{"formula": "polar orthorhombic zirconium dioxide", "case": "neutral vacant zirconium site, 24-atom cell, O-rich", "xc": "PBEsol", "defect formation energy [eV]": 5.70}
{"formula": "half-Heusler titanium nickel tin", "case": "neutral vacant titanium site, 24-atom cell, from the pure elements", "xc": "PET-OMat-S (machine-learned potential)", "defect formation energy [eV]": 3.30}
{"formula": "Al1 Ga1 O3", "sg": "P1, #1", "case": "neutral vacant oxygen site (site 4 of 6), 30-atom cell, from the pure elements", "xc": "PBEsol", "defect formation energy [eV]": 6.44}
{"formula": "Ge2BiSb3Te8", "sg": "Pm", "case": "neutral Te vacancy (site 6 of 8), 28-atom cell, from the pure elements", "xc": "rev-vdW-DF2", "defect formation energy [eV]": 1.50}